Simulation summary

Calculations on MoIr (space group R-3m) (+3% biaxial strain in the (0001) plane) with SevenNet-0 (machine-learned potential) yield an energy relative to the unstrained cell of 34.22 meV/atom and a mean in-plane stress, positive in tension of 11.63 GPa. Calculations on ZnSiN2 (zinc silicon nitride) (space group R3m) (-2.4% biaxial strain in the (0001) plane) with PET-MAD-S 1.6 (machine-learned potential) yield an energy relative to the unstrained cell of 16.27 meV/atom and a mean in-plane stress, positive in tension of -10.85 GPa. With PBEsol, we obtain for InAlSb2 (space group P-4m2) (+2% biaxial strain in the (110) plane) an energy relative to the unstrained cell of 5.193 meV/atom and a mean in-plane stress, positive in tension of 1.286 GPa. Calculations on wurtzite BeO (space group P63mc) (+1.6% uniaxial strain along [0001]) with PET-OMAD-S+D3(BJ) (machine-learned potential) yield an energy relative to the unstrained cell of 2.546 meV/atom and a uniaxial stress, positive in tension of 7.444 GPa. Calculations on a 2D form of W2Mo2S7Se (+2% biaxial strain in its plane) with Stillinger-Weber (force field) yield an energy relative to the unstrained cell of 9.741 meV/atom and a mean in-plane stress, positive in tension of 2.601 N/m. With SevenNet-0 (machine-learned potential), we obtain for Mg5ZnS6 (space group C2/m) (+2% uniaxial strain along [100], other dimensions held) an energy relative to the unstrained cell of 2.761 meV/atom and a uniaxial stress, positive in tension of 2.477 GPa. Calculations on CrGaF5 (space group Immm) (+4.5% biaxial strain in the (010) plane, other dimensions held) with SevenNet-0 (machine-learned potential) yield an energy relative to the unstrained cell of 41.76 meV/atom and a mean in-plane stress, positive in tension of 9.890 GPa. With PBE+D3(BJ), we obtain for romarchite (tin(II) oxide) (+0.8% biaxial strain in the (001) plane) an energy relative to the unstrained cell of 0.864 meV/atom and a mean in-plane stress, positive in tension of 1.256 GPa.